First-principles data

1. cubic Si in #227, PKA on the Si sublattice, PKA coordinated by 4 Si, 144-atom supercell, 0 K, recoil direction [-0.17 -0.23 1], 39° from the direction to a bonded neighbor, impact parameter 1.5 Å with the Si atom 1.8 Å ahead, single trajectory, PKA energy 20.6 eV: r2SCAN molecular dynamics potential energy over the perfect crystal's (at 3.81 fs) 1.45 eV, potential energy over the perfect crystal's (at 4.79 fs) 2.25 eV, potential energy over the perfect crystal's (at 7.89 fs) 5.16 eV, potential energy over the perfect crystal's (at 11.34 fs) 6.79 eV, potential energy over the perfect crystal's (at 16.41 fs) 6.27 eV, potential energy over the perfect crystal's (at 24.32 fs) 7.14 eV
2. Si3N4, PKA on the N sublattice, one simulation in a 182-atom β-Si3N4 cell at 0 K, 20.6 eV transferred to an atom outside the threefold axes with 3 bonds to Si, momentum tilted approx. 3° from [0001] and 34° from the direction of a bonded neighbour, N atom at forward distance 2.9 Å and lateral offset 0.1 Å: PBEsol on r2SCAN geometries (remark: not checked against measurements) potential energy over the perfect crystal's (at the trajectory's highest frame) 15.54 eV